Calculated properties

r2SCAN+rVV10 predicts that the Sr-Rh-Bi compound SrRh<sub>2</sub>Bi<sub>2</sub> (space group P4/nmm) has a volume of 23.8 Å³/atom.